{"compound": "Si4O5N2 layer on the (001) surface of silicon", "system": "Si atom (bonded to 1 H at 1.47 Å, 1 N at 1.71 Å and 2 Si at 2.33 to 2.35 Å; bonded to the added H; 1.2 Å into the Si from the interface) at interstitial H (charge 0; spin moment 1 μB; at the interface) in a stack", "method": "PBEsol ΔSCF on HSE06 geometries", "remark": "atoms' shifts narrowly missed their lab check; one small model of the interface; atoms move off their sites; the frozen core made Si's shifts 12% too large in test molecules", "Si 2p ΔBE (initial-state part, ref. mean BE inside the Si without the defect) [eV]": -0.13, "final-state component of the Si 2p CLS (vs. defect-free Si interior average) [eV]": 0.51}